Calculated properties

Within r²SCAN, Fe4AlSi3 [P4/mmm] is found to have an electron transport relaxation time τtr at 300 K (Drude model, r2SCAN, incl. any SOC correction) of 54.3 fs, a Ziman resistivity ρe-ph at T = 77 K (r²SCAN plus SOC correction, if any) of 0.26 μΩ·cm, an unscreened free-carrier plasma energy (r2SCAN meta-GGA, any SOC correction included) of 4.64 eV, a phonon-limited TCR at 300 K (r2SCAN, including any SOC correction) of 0.443 % per K, a resistivity anisotropy ρ_max/ρ_min (r2SCAN, with any spin-orbit correction) of 1.12 and a r2SCAN electron-phonon resistivity at 300 K in the lowest-resistivity direction, including any SOC correction of 4.04 μΩ·cm.